Calculated properties

With DD-r2SCAN, we obtain for the (Hᵢ + Hᵢ) complex in β-trisilicon tetranitride (total magnetic moment 0 μB for q = +2 and 1 μB for q = +1) (remark: one charge is never the lowest (negative U); the pair isn't bound at some charges) a (2+/+) level relative to the valence band maximum of 4.39 eV and a (2+/+) level's depth below the conduction band minimum of 2.56 eV.

Calculations on the reaction O-Mn(EtCp)* + N2H4 → O-Mn(NHNH2)* + EtCpH (co-reactant's ligand exchange; following O-H* + Mn(EtCp)2 → O-Mn(EtCp)* + EtCpH; the grafted Mn is bonded to one O and one OH of the surface) on low-cristobalite SiO₂(101) with 4.9 single silanol groups per square nanometre (1.63 nm² surface cell) with transition-state theory on ωB97M-V//r2SCAN+rVV10 (remark: r2SCAN+rVV10 missed its lab check on barriers; the products lie above the transition state) yield a log₁₀ of the rate of crossing the barrier from the gas, per free site, in s⁻¹, at p = 1 Torr and T = 100 °C of -3.6, a log₁₀ of the rate of crossing the barrier from the gas, per free site, in s⁻¹, at p = 1 Torr and T = 200 °C of -2.8, a log₁₀ of the rate of crossing the barrier from the gas, per free site, in s⁻¹, at p = 1 Torr and T = 300 °C of -2.2, a log₁₀ of the rate of crossing the barrier from the gas, per free site, in s⁻¹, at p = 1 Torr and T = 400 °C of -1.7, a log10[k(100 °C)/s⁻¹], starting from the adsorbed state of -3.1 and a log10[k(200 °C)/s⁻¹], starting from the adsorbed state of 0.1.

Calculations on Zn diffusion along the coincidence interface of Rh(111) with O-terminated α-quartz SiO2(0001) (matched at 13:4 surface cells, rotated by 13.9°, SiO2 strained by -1.5% and -1.5%) with r2SCAN meta-GGA (remark: this method missed its lab check; an idealized interface) yield an energy penalty for substitutional occupancy by Zn relative to its most stable state there of 0.00 eV, a relative energy of the substitutional Zn–vacancy pair on Rh sites, referenced to the most stable Zn state there of 0.50 eV and an E(Zn interstitial or interstitialcy) − E(most stable Zn state there) of 0.26 eV.

With PBEsol on HSE06 geometries, we obtain for Sr on Hf's site in HfO2 (Pca21) (charge -1, spin 1/2, about C1 symmetry, nucleus: Hf with 7 O at 2.02 to 2.24 Å, 2.08 Å from the atom with the most spin) (remark: this charge is never the stable one; the electron may be partly the host's own) a Voronoi atomic spin population ρ of -0.009 electrons.

With r2SCAN+rVV10, we obtain for a shorted capacitor of tetragonal (P4mm) PbZr0.5Ti0.5O3 (001) between Pd(001) electrodes (17 cation planes thick, ending in (Zr,Ti)O2, ordered alloy, fcc Pd strained to fit the film, abrupt single-domain model, planes counted from the interface that the polarization points away from) (remark: not checked against measurements) a cation–anion polar displacement along the film normal in cation plane 7 of 0.32 angstrom, a cation–anion polar displacement along the film normal in cation plane 8 of 0.43 angstrom, a cation–anion polar displacement along the film normal in cation plane 9 of 0.32 angstrom, a cation–anion polar displacement along the film normal in cation plane 10 of 0.43 angstrom, a cation–anion polar displacement along the film normal in cation plane 11 of 0.32 angstrom and a cation–anion polar displacement along the film normal in cation plane 12 of 0.43 angstrom.

With r2SCAN meta-GGA, we obtain for a Zn atom (bonded to 4 O; 2.45 Å from the defect) at interstitial H (charge -1; as a hydroxyl; nearest metals Ga at 2.4 Å, Zn at 2.4 Å, Zn at 2.5 Å, Ga at 3.0 Å and Ga at 3.4 Å) in amorphous ternary oxide containing gallium and zinc in a mole ratio of 2 to 1 (remark: not checked against measurements; a learned potential made the glass; metals trap two of the electrons; includes a lasting rearrangement of the glass; without the cell's charged background, about 0.2 eV higher per unit of positive charge; with the core hole its sign may differ) a ΔE_B(Zn 1s, initial state) with respect to the pristine-film Zn average of 0.17 eV and an initial-state chemical shift of the Zn 1s XPS binding energy from the same atom's defect-free value of 0.40 eV.

Calculations on the AbC BcA-stacked ZrSSe/HfSe₂ heterobilayer with ZrSSe on top, ordered S-Zr-Se from the bottom (stacking sequence read from the bottom up, capital letters denote anions, lattice-matched by strain) with r2SCAN+rVV10 (remark: not checked against measurements) yield a vacuum-aligned VBM at Γ (upper-side vacuum) of -5.993 eV, a layer 1 character of the valence-band maximum (bottom layer = 1) of 99 %, a layer 2 character of the valence-band maximum (bottom layer = 1) of 1 %, a conduction band edge at M with respect to the vacuum level above the slab of -5.278 eV, a contribution of layer 1 from the bottom to the conduction band minimum of 28 % and a contribution of layer 2 from the bottom to the conduction band minimum of 72 %.

With PBEsol ΔSCF on r2SCAN+rVV10 geometries, we obtain for a surface Cu atom (bonded to 8 Cu, and to C and Mo of the adsorbate; 0.1 Å above the adsorbate-free surface's top heavy atom; one of 4 alike) beside reacted Mo(CO)6 (split into C5MoO5 (on Cu) and CO (on Cu)) on clean Cu(100) (at a coverage of 0.99/nm²) (remark: its lab check passed, but had no case like this; other products may be lower) a Cu 2p3/2 binding energy (referenced to the Fermi level, calibrated to one measured line) of 932.78 eV and a binding energy offset of the copper 2p3/2 photoemission peak from the substrate's own peak of -0.03 eV.

Calculations on W_3 on Cl-terminated Si(100)-(2×1), one Cl per dimer atom (putative global minimum, including any reaction with the surface) with rev-vdW-DF2 (remark: the same calculation in r2SCAN+rVV10 missed its lab check; an atom lies within the surface; includes the cost of raising sunken adatoms to the surface; it reacts with the surface, and a lower structure may well be missing) yield a per-atom dissociation energy of the supported cluster into isolated adatoms of 1.29 eV.

Calculations on the reaction SiH3N(CH3)2* → N(CH3)2* + SiH3* on Co/Si-terminated CoSi(100) precovered with 3.2 Me-amd per nm² (1.56 nm² cell, Me-amd: N,N'-dimethylacetamidinate) with RPBE//rev-vdW-DF2 (remark: the layer has a lower arrangement that the search missed; only an estimate, as no saddle converged; the clean surface's cell may differ in width) yield a transition-state destabilisation relative to the clean surface, both energies referenced to the gas (positive = less stable) of 2.40 eV.

Calculations on the (Cl_{C} + B_{Si}) complex in 4H-carborundum (P6₃mc) (4H polytype, charge +1, spin 1/2, on the hexagonal site of C and the quasi-cubic site of Si, about C1 symmetry, nucleus: Si with 3 C at 1.83 Å, 1 Cl at 2.48 Å and 3 Si at 2.64 Å, with the most spin) with HSE06 hybrid DFT (remark: the isotropic part lacks core polarization) yield an isotropic part of the ²⁹Si hyperfine tensor of -102 MHz and an axial component b of the ²⁹Si hyperfine tensor (A∥ = a + 2b) of -46.5 MHz.

With B3LYP-D4/C-PCM, we obtain for the first transition state in the aqueous oxidation of the Ge-Si bond of Ge(SiH3)(OH)F-SiH3 (a cluster model of SiGe) by peracetic acid (3 further explicit waters, etchant at 1 mol/L, multistep oxidation; at this point: Si-O forms and 3 H transfers) a Ge-Si bond distance (bond to the leaving group) of 2.445 angstrom and an unsigned wavenumber of the imaginary mode of 542 1/cm.

With harmonic transition-state theory on optB88-vdW//rev-vdW-DF2, we obtain for the reaction Rh(CH2CHCH2)2(CH2CHCH)* → Rh(CH2CHCH2)2* + CH2CHCH* on Rh(100) (remark: the same calculation in rev-vdW-DF2 missed its lab check on barriers; a bond is so stretched that an adsorbate may be little more than its pieces; the path may not begin at the reactant's pose) a lg(k_fwd/s⁻¹) at 200 °C of 11.3, a lg(k_fwd/s⁻¹) at 300 °C of 11.7 and a lg(k_fwd/s⁻¹) at 400 °C of 11.9.

Calculations on the gas-phase reaction MoH2Cp2 + SiH(NH2)3 → MoH3Cp + Si(NH2)3(cyclo[CHCHCHCHCH]) (second reactant: a molecular model of a hydride on nitride; surface modeled: silicon nitride) with ωB97M-V//ωB97X-D3(BJ) (remark: not checked against measurements) yield a reaction enthalpy ΔH_r (298 K) of 297.1 kJ/mol, a reaction free energy ΔG at 100 °C and 1 bar of 271.8 kJ/mol, a reaction free energy ΔG at 200 °C and 1 bar of 265.0 kJ/mol, a reaction free energy ΔG at 300 °C and 1 bar of 258.0 kJ/mol and a reaction free energy ΔG at 400 °C and 1 bar of 251.0 kJ/mol.

With LAK on r2SCAN geometries, we obtain for an O atom (neighbours Ga at 1.89 Å (which has 4 O), Ga at 1.91 Å (4 O), Ga at 2.01 Å (5 O); 1.68 Å from the defect) at an O vacancy (charge +2; the missing O was bonded to 3 Ga; nearest metals Ga at 1.6 Å, Ga at 2.0 Å, Ga at 2.1 Å, Ga at 3.6 Å and Ga at 3.6 Å) in Ga₂O₃ in the amorphous state (remark: such values missed their lab check; a learned potential made the glass; includes a lasting rearrangement of the glass) a NQCC C_Q for ¹⁷O of 6.12 MHz and an electric-field-gradient (EFG) asymmetry η of 0.34.

With DD-r2SCAN, we obtain for Bi on Ge's site next to Bi on Ge's site in diamond-cubic Ge (Fd-3m) (in its lowest form at each charge) (remark: the pair may not be bound) a relaxation volume at charge +2, Fermi level at the top of the valence band of 36.0 Å³, a trace of the relaxation volume tensor for q = +2, E_F at the CBM of 51.5 Å³, a ∂E^f/∂ε_biax, (001) plane, tensile ε > 0, q = +2, E_F = VBM of -216 meV/%, a dE_f/dε for uniaxial stress ∥ [110] (ε > 0 in tension, q = +2, E_F = E_VBM, min. over orientations) of -112 meV/% and a strain coefficient of the formation energy (tension positive) for uniaxial loading along [110] with free lateral relaxation, most positive over orientations, charge +2, Fermi level at E_V of -100 meV/%.

With r2SCAN meta-GGA, we obtain for a single interstitial Ni atom in a-Ta₃N₅ (defect charge +1, energetically preferred site of each cell, arithmetic mean over cells) (remark: this method missed its lab check; a learned potential made the glass) a separation of the nickel atom from its closest neighbor of 1.98 angstrom.

Calculations on Mo_Ga-doped α-Ga₂O₃ (R-3c) at 6.25% Ga-site occupancy (2.6×10^21 cm^-3) (periodically repeated neutral dopants, lattice constants fixed at the undoped r2SCAN values, no SOC) with r2SCAN meta-GGA (remark: not checked against measurements; other states lie between the host-like edges) yield a calculated dopant-induced band-gap change ΔE_g between host-derived band edges of 0.287 eV.

Calculations on a Zn atom (neighbours O at 1.96, 1.96, 2.07 and 2.08 Å; nearest metal Ga at 2.92 Å; 3.93 Å from the defect) at an O vacancy (charge +2; the missing O was bonded to 3 Ga; nearest metals Ga at 1.5 Å, Ga at 2.0 Å, Ga at 2.8 Å, Ga at 3.0 Å and Ga at 3.4 Å) in amorphous ternary oxide containing gallium and zinc in a mole ratio of 5 to 1 with r2SCAN meta-GGA (remark: such values missed their lab check; a learned potential made the glass) yield a ⁶⁷Zn quadrupolar coupling constant C_Q of 17.7 MHz and an electric-field-gradient (EFG) asymmetry η of 0.27.

Calculations on an In atom (with a share of the trapped electrons; neighbours O at 2.11, 2.18, 2.24, 2.33 and 2.38 Å; nearest metal Ga at 2.65 Å; 1.95 Å from the defect) at an O vacancy with one H 2.9 Å away (charge -1; as H on metal; the missing O was bonded to 2 In, 1 Ga and 1 Zn; the metals nearest to the vacant site are Ga at 1.6 Å, In at 1.9 Å, Zn at 2.3 Å, In at 2.3 Å and Zn at 3.0 Å) in amorphous In-Ga-Zn-O (In:Ga:Zn = 2:1:1) with LAK ΔSCF on r2SCAN geometries (remark: not checked against measurements; a learned potential made the glass; it may ionize in a larger cell; metals trap two of the electrons, and in HSE06 such forms are almost never as stable as charge +1; without the cell's charged background, about 0.2 eV higher per unit of positive charge) yield an indium 3d core-level binding energy minus its mean value in the film without defects of -0.70 eV.

Calculations on the reaction NiCp(NO)* → Ni(cyclo[CCHCHCHCH])(NO)* + H* on Ni/Si-terminated NiSi(111) precovered with 5.2 CH3 per nm² (surface cell area 1.16 nm²) with optB88-vdW//rev-vdW-DF2 (remark: the same calculation in rev-vdW-DF2 missed its lab check on clean surfaces' barriers; the layer rearranges into a higher form than its reference, and a lower one may exist; an adsorbed state may be short-lived; the barrier may be too high, as the path starts above the reactants' lowest state) yield an activation energy from the adsorbed reactant of 1.89 eV.

With DD-PBE0 on HSE06 geometries, we obtain for the (Hᵢ + Y_{Al}) complex in wurtzite aluminium nitride (charge 0, spin 1/2, about Cs symmetry, nucleus: H with 2 Al at 2.00 Å, 4 N at 2.04 to 2.28 Å and 1 Y at 2.15 Å, part of the defect and with the most spin) (remark: this charge is never the stable one) a ¹H isotropic hyperfine coupling constant of 1081 MHz, a ¹H dipolar hyperfine coupling T (A∥ = a_iso + 2T) of 2.31 MHz and a Voronoi atomic spin population ρ of 0.529 electrons.

Calculations on a single F atom inserted into amorphous W₆₄B₂₀N₁₆ (individual cell, minimum-energy site, local environment: W at 2.10, 2.38, 2.39 Å) with r2SCAN meta-GGA (remark: a most stable site has a host atom moved to another place, and a lower one may have been missed; a learned potential made the glass) yield a lowest of the three local vibrational mode (LVM) frequencies of F in the frozen host of 144 1/cm, a vibrational wavenumber of F in the frozen host (intermediate of three modes) of 227 1/cm and a wavenumber of the highest of three localised fluorine modes in a rigid host of 393 1/cm.

With r2SCAN meta-GGA, we obtain for a single interstitial W atom in a-Si₃N₄ (q = +1, mean over supercells) (remark: a learned potential made the glass; a saddle is unconfirmed) a Bader charge of W at the transition state of migration of 1.15 e, a total magnetic moment at the transition state of migration of 1.5 Bohr magnetons, a minimum W–neighbour separation at the saddle point of the migration path of 1.95 angstrom and a deformation energy of the glass at the diffusion transition state of 6.33 eV.